Calculated properties

At the r²SCAN level, alpha-LiAlO2 (R-3m) (remark: doubtful: it includes the strain energy of another functional's geometry) shows an enthalpy of formation of -3.03 eV per atom. When LiAlO2 (phase not stated) is measured, the formation enthalpy is -284.5 kcal/mol. According to PBEsol, Al₂NiTi₃Zr₃ (#38) has an enthalpy of formation of -0.28 eV per atom. According to PBEsol, In4SbAsP2 (P-42m) (remark: doubtful: it includes the strain energy of another functional's geometry) has an enthalpy of formation of -0.14 eV per atom. According to PBEsol, HfMgO₅Ti (#38) has an enthalpy of formation of -3.26 eV per atom. At the PBEsol level, Bi₃Fe₄SbV₄ (#215) shows an enthalpy of formation of 0.06 eV per atom. According to MACE-MPA-0 (machine-learned potential), BaO₆SrTiZr (#6) has an enthalpy of formation of -3.30 eV per atom. According to r²SCAN, HfN₄Zr₂ (#122) has an enthalpy of formation of -1.61 eV per atom. According to r²SCAN, Ga4Al4P7As (P3m1) (remark: doubtful: it includes the strain energy of another functional's geometry) has an enthalpy of formation of -0.61 eV per atom. At the PET-MAD-S 1.6 (machine-learned potential) level, PtS₂Se₂Sn (#6) (remark: doubtful: it includes the strain energy of another functional's geometry) shows an enthalpy of formation of -0.44 eV per atom. At the PET-OMat-S (machine-learned potential) level, GaInSb₂ (#156) shows an enthalpy of formation of -0.10 eV per atom. According to LDA, AlN₂Sc (#166) (remark: doubtful: it includes the strain energy of another functional's geometry) has an enthalpy of formation of -1.96 eV per atom. At the PBEsol+D3 level, Ga3AlIn2N6 (P31m) shows an enthalpy of formation of -0.72 eV per atom.